Calculations on the gas-phase ligand exchange TiF4 + GeH4 → TiHF3 + GeH3F with transition-state theory with Eckart tunneling on PW6B95-D3(BJ)//ωB97X-D3(BJ) (remark: not checked against measurements) yield a log₁₀ of the rate coefficient in cm³ molecule⁻¹ s⁻¹ at 100 °C in the high-pressure limit of -31.3, a log₁₀ of the rate coefficient in cm³ molecule⁻¹ s⁻¹ at 200 °C in the high-pressure limit of -27.3, a log₁₀ of the rate coefficient in cm³ molecule⁻¹ s⁻¹ at 300 °C in the high-pressure limit of -24.6 and a log₁₀ of the rate coefficient in cm³ molecule⁻¹ s⁻¹ at 400 °C in the high-pressure limit of -22.7. With transition-state theory with Eckart tunneling on ωB97M-V//ωB97X-D3(BJ), we obtain for the gas-phase ligand transfer Hf(N(CH3)2)4 + SiH(CH3)3 -> HfH(N(CH3)2)3 + Si(CH3)3(N(CH3)2) (remark: not checked against measurements) a log₁₀ of the rate coefficient in cm³ molecule⁻¹ s⁻¹ at 100 °C in the high-pressure limit of -23.5, a log₁₀ of the rate coefficient in cm³ molecule⁻¹ s⁻¹ at 200 °C in the high-pressure limit of -22.1, a log₁₀ of the rate coefficient in cm³ molecule⁻¹ s⁻¹ at 300 °C in the high-pressure limit of -21.1 and a log₁₀ of the rate coefficient in cm³ molecule⁻¹ s⁻¹ at 400 °C in the high-pressure limit of -20.4. With transition-state theory with Eckart tunneling on ωB97M-V//ωB97X-D3(BJ), we obtain for the gas-phase formation of MoOI4 and HCl from MoOClI3 and HI by protonolysis (remark: this method missed its lab check on rates; part of the path wasn't followed, so the barrier may be higher) a log₁₀ of the rate coefficient in cm³ molecule⁻¹ s⁻¹ at 100 °C in the high-pressure limit of -20.6, a log₁₀ of the rate coefficient in cm³ molecule⁻¹ s⁻¹ at 200 °C in the high-pressure limit of -19.2, a log₁₀ of the rate coefficient in cm³ molecule⁻¹ s⁻¹ at 300 °C in the high-pressure limit of -18.3 and a log₁₀ of the rate coefficient in cm³ molecule⁻¹ s⁻¹ at 400 °C in the high-pressure limit of -17.7. With transition-state theory with Eckart tunneling on r²SCAN-D4//ωB97X-D3(BJ), we obtain for the gas-phase silylation Ti(CH3)2Cp2 + SiH4 → Ti(SiH3)(CH3)Cp2 + CH4 (remark: not checked against measurements) a log₁₀ of the rate coefficient in cm³ molecule⁻¹ s⁻¹ at 100 °C in the high-pressure limit of -29.4, a log₁₀ of the rate coefficient in cm³ molecule⁻¹ s⁻¹ at 200 °C in the high-pressure limit of -26.3, a log₁₀ of the rate coefficient in cm³ molecule⁻¹ s⁻¹ at 300 °C in the high-pressure limit of -24.3 and a log₁₀ of the rate coefficient in cm³ molecule⁻¹ s⁻¹ at 400 °C in the high-pressure limit of -22.8. With transition-state theory with Eckart tunneling on r²SCAN-D4//ωB97X-D3(BJ), we obtain for the gas-phase reaction Al(CH3)3 + HOSiH2OSiH2OH → Al(OSiH2OSiH2OH)(CH3)2 + CH4 (path: direct proton transfer from the second OH; second reactant: a molecular model of a pair of neighbouring silanols; surface modeled: silica) (remark: not checked against measurements; overstated, as the saddle lies below the reactants) a log₁₀ of the rate coefficient in cm³ molecule⁻¹ s⁻¹ at 100 °C in the high-pressure limit of -9.8, a log₁₀ of the rate coefficient in cm³ molecule⁻¹ s⁻¹ at 200 °C in the high-pressure limit of -10.9, a log₁₀ of the rate coefficient in cm³ molecule⁻¹ s⁻¹ at 300 °C in the high-pressure limit of -11.6 and a log₁₀ of the rate coefficient in cm³ molecule⁻¹ s⁻¹ at 400 °C in the high-pressure limit of -12.2. Calculations on the gas-phase ligand-exchange reaction GeH3CH2CH3 + Zn(C2H5)2 → GeH2(CH2CH3)2 + ZnH(C2H5) with transition-state theory with Eckart tunneling on ωB97M-V//ωB97X-D3(BJ) (remark: not checked against measurements) yield a log₁₀ of the rate coefficient in cm³ molecule⁻¹ s⁻¹ at 100 °C in the high-pressure limit of -35.6, a log₁₀ of the rate coefficient in cm³ molecule⁻¹ s⁻¹ at 200 °C in the high-pressure limit of -31.5, a log₁₀ of the rate coefficient in cm³ molecule⁻¹ s⁻¹ at 300 °C in the high-pressure limit of -28.7 and a log₁₀ of the rate coefficient in cm³ molecule⁻¹ s⁻¹ at 400 °C in the high-pressure limit of -26.8. Calculations on the gas-phase formation of W(CH3O)2F4 and HF from W(CH3O)F5 and CH3OH by protonolysis with transition-state theory with Eckart tunneling on PBE0-D3(BJ)//ωB97X-D3(BJ) (remark: the same calculation in ωB97M-V missed its lab check on rates) yield a log₁₀ of the rate coefficient in cm³ molecule⁻¹ s⁻¹ at 100 °C in the high-pressure limit of -23.3, a log₁₀ of the rate coefficient in cm³ molecule⁻¹ s⁻¹ at 200 °C in the high-pressure limit of -21.6, a log₁₀ of the rate coefficient in cm³ molecule⁻¹ s⁻¹ at 300 °C in the high-pressure limit of -20.5 and a log₁₀ of the rate coefficient in cm³ molecule⁻¹ s⁻¹ at 400 °C in the high-pressure limit of -19.7. Calculations on the gas-phase abstraction SiH(N(CH3)2)3 + NH2 → Si(N(CH3)2)3 + NH3 with transition-state theory with Eckart tunneling on ωB97M-V//ωB97X-D3(BJ) yield a log₁₀ of the rate coefficient in cm³ molecule⁻¹ s⁻¹ at 100 °C in the high-pressure limit of -14.7, a log₁₀ of the rate coefficient in cm³ molecule⁻¹ s⁻¹ at 200 °C in the high-pressure limit of -14.3, a log₁₀ of the rate coefficient in cm³ molecule⁻¹ s⁻¹ at 300 °C in the high-pressure limit of -13.9 and a log₁₀ of the rate coefficient in cm³ molecule⁻¹ s⁻¹ at 400 °C in the high-pressure limit of -13.7. Calculations on the gas-phase oxidative addition Ru(Me-amd)2(CO) + CH3OH → RuH(Me-amd)2(CH3O)(CO) (Me-amd: N,N'-dimethylacetamidinate) with transition-state theory with Eckart tunneling on ωB97M-V//ωB97X-D3(BJ) (remark: this method missed its lab check on rates; part of the path wasn't followed, so the barrier may be higher; may be far slower at low pressure) yield a log₁₀ of the rate coefficient in cm³ molecule⁻¹ s⁻¹ at 100 °C in the high-pressure limit of -26.3, a log₁₀ of the rate coefficient in cm³ molecule⁻¹ s⁻¹ at 200 °C in the high-pressure limit of -23.9, a log₁₀ of the rate coefficient in cm³ molecule⁻¹ s⁻¹ at 300 °C in the high-pressure limit of -22.3 and a log₁₀ of the rate coefficient in cm³ molecule⁻¹ s⁻¹ at 400 °C in the high-pressure limit of -21.2. Calculations on the gas-phase ligand-exchange reaction MoO2F2 + BCl3 → MoO2ClF + BCl2F with transition-state theory with Eckart tunneling on ωB97M-V//ωB97X-D3(BJ) (remark: not checked against measurements) yield a log₁₀ of the rate coefficient in cm³ molecule⁻¹ s⁻¹ at 100 °C in the high-pressure limit of -16.3, a log₁₀ of the rate coefficient in cm³ molecule⁻¹ s⁻¹ at 200 °C in the high-pressure limit of -15.9, a log₁₀ of the rate coefficient in cm³ molecule⁻¹ s⁻¹ at 300 °C in the high-pressure limit of -15.6 and a log₁₀ of the rate coefficient in cm³ molecule⁻¹ s⁻¹ at 400 °C in the high-pressure limit of -15.4. Calculations on the gas-phase protolysis AlH(C2H5)2 + H2 → AlH2(C2H5) + C2H6 with transition-state theory with Eckart tunneling on PBE0-D3(BJ)//ωB97X-D3(BJ) (remark: the same calculation in ωB97M-V missed its lab check on rates) yield a log₁₀ of the rate coefficient in cm³ molecule⁻¹ s⁻¹ at 100 °C in the high-pressure limit of -24.1, a log₁₀ of the rate coefficient in cm³ molecule⁻¹ s⁻¹ at 200 °C in the high-pressure limit of -21.7, a log₁₀ of the rate coefficient in cm³ molecule⁻¹ s⁻¹ at 300 °C in the high-pressure limit of -20.1 and a log₁₀ of the rate coefficient in cm³ molecule⁻¹ s⁻¹ at 400 °C in the high-pressure limit of -18.9. Calculations on the gas-phase abstraction Rh(EtCp)(cod) + CH3 → Rh(cyclo[C(CHCH3)CHCHCHCH])(cod) + CH4 (cod: 1,5-cyclooctadiene) with transition-state theory with Eckart tunneling on r²SCAN-D4//ωB97X-D3(BJ) (remark: not checked against measurements) yield a log₁₀ of the rate coefficient in cm³ molecule⁻¹ s⁻¹ at 100 °C in the high-pressure limit of -16.1, a log₁₀ of the rate coefficient in cm³ molecule⁻¹ s⁻¹ at 200 °C in the high-pressure limit of -15.6, a log₁₀ of the rate coefficient in cm³ molecule⁻¹ s⁻¹ at 300 °C in the high-pressure limit of -15.2 and a log₁₀ of the rate coefficient in cm³ molecule⁻¹ s⁻¹ at 400 °C in the high-pressure limit of -14.9. With transition-state theory with Eckart tunneling on PW6B95-D3(BJ)//ωB97X-D3(BJ), we obtain for the gas-phase oxidative addition WCp2 + Cl2 → WCp2Cl2 (remark: the same calculation in ωB97M-V missed its lab check on rates; needs a change of spin, so may be far slower; overstated, as the saddle lies below the reactants; may be far slower at low pressure; strong spin-orbit coupling is left out) a triplet-channel log₁₀[k∞(100 °C)/(cm³ molecule⁻¹ s⁻¹)] of -11.0, a triplet-channel log₁₀[k∞(200 °C)/(cm³ molecule⁻¹ s⁻¹)] of -11.3, a triplet-channel log₁₀[k∞(300 °C)/(cm³ molecule⁻¹ s⁻¹)] of -11.5 and a triplet-channel log₁₀[k∞(400 °C)/(cm³ molecule⁻¹ s⁻¹)] of -11.6. With transition-state theory with Eckart tunneling on PW6B95-D3(BJ)//ωB97X-D3(BJ), we obtain for the gas-phase ligand-exchange reaction GaH2(CH3) + SiH4 → GaH3 + SiH3CH3 (remark: not checked against measurements) a log₁₀ of the rate coefficient in cm³ molecule⁻¹ s⁻¹ at 100 °C in the high-pressure limit of -28.9, a log₁₀ of the rate coefficient in cm³ molecule⁻¹ s⁻¹ at 200 °C in the high-pressure limit of -25.6, a log₁₀ of the rate coefficient in cm³ molecule⁻¹ s⁻¹ at 300 °C in the high-pressure limit of -23.4 and a log₁₀ of the rate coefficient in cm³ molecule⁻¹ s⁻¹ at 400 °C in the high-pressure limit of -21.9. Calculations on the gas-phase ligand-exchange reaction GeH3Cl + BH3 → GeH4 + BH2Cl with transition-state theory with Eckart tunneling on PBE0-D3(BJ)//ωB97X-D3(BJ) (remark: not checked against measurements) yield a log₁₀ of the rate coefficient in cm³ molecule⁻¹ s⁻¹ at 100 °C in the high-pressure limit of -16.5, a log₁₀ of the rate coefficient in cm³ molecule⁻¹ s⁻¹ at 200 °C in the high-pressure limit of -15.7, a log₁₀ of the rate coefficient in cm³ molecule⁻¹ s⁻¹ at 300 °C in the high-pressure limit of -15.2 and a log₁₀ of the rate coefficient in cm³ molecule⁻¹ s⁻¹ at 400 °C in the high-pressure limit of -14.7. With transition-state theory with Eckart tunneling on r²SCAN-D4//ωB97X-D3(BJ), we obtain for the gas-phase ligand exchange SiHCl(CH3)2 + BH3 → SiH2ClCH3 + BH2CH3 (remark: not checked against measurements) a log₁₀ of the rate coefficient in cm³ molecule⁻¹ s⁻¹ at 100 °C in the high-pressure limit of -19.6, a log₁₀ of the rate coefficient in cm³ molecule⁻¹ s⁻¹ at 200 °C in the high-pressure limit of -18.5, a log₁₀ of the rate coefficient in cm³ molecule⁻¹ s⁻¹ at 300 °C in the high-pressure limit of -17.7 and a log₁₀ of the rate coefficient in cm³ molecule⁻¹ s⁻¹ at 400 °C in the high-pressure limit of -17.2. With transition-state theory with Eckart tunneling on PW6B95-D3(BJ)//ωB97X-D3(BJ), we obtain for the gas-phase ligand-exchange reaction SiH3I + BH3 → SiH4 + BH2I (remark: not checked against measurements) a log₁₀ of the rate coefficient in cm³ molecule⁻¹ s⁻¹ at 100 °C in the high-pressure limit of -17.4, a log₁₀ of the rate coefficient in cm³ molecule⁻¹ s⁻¹ at 200 °C in the high-pressure limit of -16.4, a log₁₀ of the rate coefficient in cm³ molecule⁻¹ s⁻¹ at 300 °C in the high-pressure limit of -15.8 and a log₁₀ of the rate coefficient in cm³ molecule⁻¹ s⁻¹ at 400 °C in the high-pressure limit of -15.3. With transition-state theory with Eckart tunneling on r²SCAN-D4//ωB97X-D3(BJ), we obtain for the gas-phase protolysis Si(CH3)3(N(CH3)2) + CH3SH → Si(CH3)2(N(CH3)2)(SCH3) + CH4 (remark: the same calculation in ωB97M-V missed its lab check on rates) a log₁₀ of the rate coefficient in cm³ molecule⁻¹ s⁻¹ at 100 °C in the high-pressure limit of -41.2, a log₁₀ of the rate coefficient in cm³ molecule⁻¹ s⁻¹ at 200 °C in the high-pressure limit of -35.8, a log₁₀ of the rate coefficient in cm³ molecule⁻¹ s⁻¹ at 300 °C in the high-pressure limit of -32.2 and a log₁₀ of the rate coefficient in cm³ molecule⁻¹ s⁻¹ at 400 °C in the high-pressure limit of -29.7. Calculations on the gas-phase formation of Ni(CH2CHCH2)(CH3S) and CH3CHCH2 from Ni(CH2CHCH2)2 and CH3SH by protonolysis with transition-state theory with Eckart tunneling on PW6B95-D3(BJ)//ωB97X-D3(BJ) (remark: the same calculation in ωB97M-V missed its lab check on rates) yield a log₁₀ of the rate coefficient in cm³ molecule⁻¹ s⁻¹ at 100 °C in the high-pressure limit of -19.0, a log₁₀ of the rate coefficient in cm³ molecule⁻¹ s⁻¹ at 200 °C in the high-pressure limit of -18.1, a log₁₀ of the rate coefficient in cm³ molecule⁻¹ s⁻¹ at 300 °C in the high-pressure limit of -17.4 and a log₁₀ of the rate coefficient in cm³ molecule⁻¹ s⁻¹ at 400 °C in the high-pressure limit of -16.9. With transition-state theory with Eckart tunneling on r²SCAN-D4//ωB97X-D3(BJ), we obtain for the gas-phase ligand exchange GaF3 + SiH2I2 → GaF2I + SiH2FI (remark: not checked against measurements; overstated, as the saddle lies below the reactants) a log₁₀ of the rate coefficient in cm³ molecule⁻¹ s⁻¹ at 100 °C in the high-pressure limit of -9.6, a log₁₀ of the rate coefficient in cm³ molecule⁻¹ s⁻¹ at 200 °C in the high-pressure limit of -9.9, a log₁₀ of the rate coefficient in cm³ molecule⁻¹ s⁻¹ at 300 °C in the high-pressure limit of -10.4 and a log₁₀ of the rate coefficient in cm³ molecule⁻¹ s⁻¹ at 400 °C in the high-pressure limit of -10.9. With transition-state theory with Eckart tunneling on ωB97M-V//ωB97X-D3(BJ), we obtain for the gas-phase ligand exchange TiF4 + In(CH3)3 → Ti(CH3)F3 + In(CH3)2F (remark: not checked against measurements; a lower saddle may exist; overstated, as the saddle lies below the reactants) a log₁₀ of the rate coefficient in cm³ molecule⁻¹ s⁻¹ at 100 °C in the high-pressure limit of -18.2, a log₁₀ of the rate coefficient in cm³ molecule⁻¹ s⁻¹ at 200 °C in the high-pressure limit of -16.3, a log₁₀ of the rate coefficient in cm³ molecule⁻¹ s⁻¹ at 300 °C in the high-pressure limit of -15.6 and a log₁₀ of the rate coefficient in cm³ molecule⁻¹ s⁻¹ at 400 °C in the high-pressure limit of -15.5. Calculations on the gas-phase oxidative addition Pt(CH2CHCH2)2 + N2H4 → Pt(CH2CHCH2)2(NH2)2 with transition-state theory with Eckart tunneling on r²SCAN-D4//ωB97X-D3(BJ) (remark: the same calculation in ωB97M-V missed its lab check on rates; spin-contaminated; may be far slower at low pressure) yield a log₁₀ of the rate coefficient in cm³ molecule⁻¹ s⁻¹ at 100 °C in the high-pressure limit of -38.5, a log₁₀ of the rate coefficient in cm³ molecule⁻¹ s⁻¹ at 200 °C in the high-pressure limit of -33.3, a log₁₀ of the rate coefficient in cm³ molecule⁻¹ s⁻¹ at 300 °C in the high-pressure limit of -29.8 and a log₁₀ of the rate coefficient in cm³ molecule⁻¹ s⁻¹ at 400 °C in the high-pressure limit of -27.3. Calculations on the protolytic ligand substitution of Al(CH3)2Cl(g) with (CH3)2NNH2(g) that produces Al(CH3N(CH3)NH)(CH3)Cl(g) and releases CH4(g) with transition-state theory with Eckart tunneling on PW6B95-D3(BJ)//ωB97X-D3(BJ) (remark: the same calculation in ωB97M-V missed its lab check on rates) yield a log₁₀ of the rate coefficient in cm³ molecule⁻¹ s⁻¹ at 100 °C in the high-pressure limit of -17.2, a log₁₀ of the rate coefficient in cm³ molecule⁻¹ s⁻¹ at 200 °C in the high-pressure limit of -16.9, a log₁₀ of the rate coefficient in cm³ molecule⁻¹ s⁻¹ at 300 °C in the high-pressure limit of -16.6 and a log₁₀ of the rate coefficient in cm³ molecule⁻¹ s⁻¹ at 400 °C in the high-pressure limit of -16.4. Calculations on the gas-phase ligand exchange Pt(CH3)3Cp + BH3 → PtH(CH3)2Cp + BH2CH3 with transition-state theory with Eckart tunneling on ωB97M-V//ωB97X-D3(BJ) (remark: not checked against measurements) yield a log₁₀ of the rate coefficient in cm³ molecule⁻¹ s⁻¹ at 400 °C in the high-pressure limit of -19.2.